Calculated properties

With PBEsol+DMFT, we obtain for VPt$_{2}$TeSe$_{5}$ [#8] a highest long-lived on-site d-electron moment in the paramagnetic (PM) phase of 1.044 μB and a maximum equal-time d-shell moment of 1.999 μB.
With PBEsol+DMFT, we obtain for MnFe2PdPt2 [P4mm] (remark: not the ground state) a highest long-lived on-site d-electron moment in the paramagnetic (PM) phase of 3.924 μB and a maximum equal-time d-shell moment of 4.024 μB.
Calculations on CdTl$_{5}$Fe [#40] with PBEsol+DMFT yield a highest long-lived on-site d-electron moment in the paramagnetic (PM) phase of 2.569 μB and a maximum equal-time d-shell moment of 2.725 μB.
Calculations on AlNiTlF$_{6}$ [#149] ((0001) in-plane biaxial strain of +1.2%) with PBEsol+DMFT yield a highest long-lived on-site d-electron moment in the paramagnetic (PM) phase of 1.936 μB and a maximum equal-time d-shell moment of 1.952 μB.